Simulation summary

compound  system  method  remark  electron energy at the ionization cross section maximum [eV]
gaseous cyclopentanone  -  binary-encounter-Bethe (BEB) theory on G0W0 levels//ωB97X-D3(BJ)  not checked against measurements  78
gaseous GaMe(OMe)  name: methoxo(methyl)gallium  binary-encounter-Bethe (BEB) theory on G0W0 levels//ωB97X-D3(BJ)  not checked against measurements  77
gaseous PBr3  name: phosphorus tribromide  binary-encounter-Bethe (BEB) theory on G0W0 levels//ωB97X-D3(BJ)  not checked against measurements  60
gaseous Si(OMe)3(dmp)  name: (3-dimethylaminopropyl)trimethoxysilane  binary-encounter-Bethe (BEB) theory on Hartree-Fock orbitals with an ωB97M-V threshold  not checked against measurements  80
gaseous MgCl(SMe)  name: chloro(methanethiolato)magnesium  binary-encounter-Bethe (BEB) theory on G0W0 levels//ωB97X-D3(BJ)  not checked against measurements  61
gaseous GaCl2(NHtBu)  name: (tert-butylamido)dichlorogallium  binary-encounter-Bethe (BEB) theory on G0W0 levels//ωB97X-D3(BJ)  not checked against measurements  74
gaseous SiH(NH2)2  name: diamidohydridosilicon  binary-encounter-Bethe (BEB) theory on G0W0 levels//ωB97X-D3(BJ)  not checked against measurements  68
gaseous GaMe2  name: dimethylgallium  binary-encounter-Bethe (BEB) theory on G0W0 levels//ωB97X-D3(BJ)  not checked against measurements  70
gaseous SnH2(OMe)2  name: dihydridodimethoxotin  binary-encounter-Bethe (BEB) theory on G0W0 levels//ωB97X-D3(BJ)  not checked against measurements  76
gaseous AlH2Br  name: bromodihydridoaluminium  binary-encounter-Bethe (BEB) theory on G0W0 levels//ωB97X-D3(BJ)  not checked against measurements  57
gaseous SiH2(CO)  name: carbonyldihydridosilicon  binary-encounter-Bethe (BEB) theory on G0W0 levels//ωB97X-D3(BJ)  not checked against measurements  66
gaseous ZnCpMe  name: (cyclopentadienyl)(methyl)zinc  binary-encounter-Bethe (BEB) theory on G0W0 levels//ωB97X-D3(BJ)  not checked against measurements  77